{"compound": "AbA-BcB-AbA-BcB-AbA-stacked 5-layer WSe2", "system": "anion positions in capital letters, lowest atomic plane first", "method": "rev-vdW-DF2 with spin-orbit coupling", "remark": "not checked against measurements", "difference in mean electrostatic potential at the atomic sites (layer 2 minus layer 1, counted from the bottom) [mV]": -40.2, "difference in mean electrostatic potential at the atomic sites (layer 3 minus layer 2, counted from the bottom) [mV]": 49.2, "difference in mean electrostatic potential at the atomic sites (layer 4 minus layer 3, counted from the bottom) [mV]": -49.2, "difference in mean electrostatic potential at the atomic sites (layer 5 minus layer 4, counted from the bottom) [mV]": 40.2}
{"compound": "3L-MoSe2 in the AbA-BcB-CbC configuration", "system": "anion positions in capital letters, lowest atomic plane first", "method": "rev-vdW-DF2", "remark": "not checked against measurements", "difference in mean electrostatic potential at the atomic sites (layer 2 minus layer 1, counted from the bottom) [mV]": -42.4, "difference in mean electrostatic potential at the atomic sites (layer 3 minus layer 2, counted from the bottom) [mV]": -11.5}